DFT results

PdMg2O4 (space group Cmmm) / DFT-HSE06 / lattice constant a: 5.962 Å / lattice constant b: 8.473 Å / lattice constant c: 2.991 Å
BiLuO3(11-20) slab (space group R3c), d_slab = 8.8 Å / HISS / calculated band gap: 4.0 eV